Computed values

compound  symmetry  system  functional  calculated VBM–CBM gap [eV]  lab value
GaAlAsSb  P3m1  -  HISS  0.63  -
GeBiTe$_3$  R$\bar{3}$  -  optB88-vdW  0.16  -
TiIrMgAl  F$\bar{4}$3m  on the lattice of TiIrZnAl  SCAN  1.06  -
ZnHg$_3$S$_4$  Amm2  -  vdW-DF3-opt2  0.00  -
cubic indium nitride  -  at 2.5 GPa  hybrid DFT (HSE06)  0.60  InN (zincblende, F-43m) at ambient pressure: band gap = 0.61 eV (direct)
Sr3CuAg2As3  R32  -1% biaxial strain in the (10-10) plane  HSE12s  0.00  -
Al3InP2Sb2  Cm  -  evGW@r2SCAN  1.38  -
Cu2ZnSnS4  I-4  +1.2% biaxial strain in the (001) plane  vdW-DF3-opt1  0.00  -
MgLa$_2$GeO$_6$  R$\bar{3}$  at 10 GPa  hybrid DFT (HSE06)  6.05  -
In$_3$AlSb$_3$As  Cm  -  hybrid DFT (HSE06)  0.51  -
BeZn$_3$Te$_4$  P$\bar{4}$m2  -2.4% biaxial strain in the (100) plane  hybrid DFT (HSE06)  2.38  -
GaAl$_4$As$_2$P$_3$  I$\bar{4}$m2  -  TPSS  1.41  -